Simulation summary

| crystal | symmetry | system | theory | remark | result |
|---|---|---|---|---|---|
| tetragonal Ti<sub>3</sub>VO<sub>8</sub> | P-4m2 | - | DFT-PBE | - | unit-cell parameter a 3.787 Å; cell length c 9.631 Å; mass density 3.877 g/cm3; avg. NN distance r<sub>NN</sub> 1.938 Å; minimum first-shell distance around O 1.926 Å; maximum distance from O to its first-shell neighbors 2.026 Å |
| trigonal ordered WS<sub>1.5</sub>Te<sub>0.5</sub> | P3m1 | - | DFT (LDA) | doubtful: it includes the strain energy of another functional's geometry | E<sub>form</sub> -0.7 eV atom⁻¹ |
| tetragonal Fe<sub>6</sub>PdPt | P4/mmm | - | PET-OMat-S (machine-learned potential) | - | atomic volume 13 Å³/atom |
| 2H-silicon carbide | - | started as wurtzite | revTPSS | doubtful: it includes the strain energy of another functional's geometry | energy difference ΔE with respect to the P3m1 phase 3.20 meV/atom |
| hexagonal NiCu | P-6m2 | - | DFT-PBE | doubtful | average DOS within approximately ±0.2 eV of the Fermi level 0.887 states/eV per atom |
| tetragonal Hg<sub>4</sub>MgSeTe<sub>4</sub> | I-4 | +0.75% uniaxial strain along [110] | DFT-PBE | - | strain energy 0.133 meV/atom; uniaxial normal stress (compression negative) 0.195 GPa |
| trigonal In<sub>2</sub>Ga<sub>2</sub>SSe<sub>3</sub> | P3m1 | -1.5% biaxial strain in the (0001) plane | PBE+D3(BJ) | - | atomic volume 25 Å³/atom |
| bismuth chloride | - | atomically thin sheet, on the lattice of YCl3 | DFT-HSE06 | - | calculated lowest direct bandgap 4.479 eV |